Computed values

1. Ti2GaN in P63/mmc, Nb substituting for Ti, 1 in 16: PBEsol+DMFT largest lasting moment of a d shell in the paramagnet 0.103 μB, largest instantaneous moment of a d shell 1.694 μB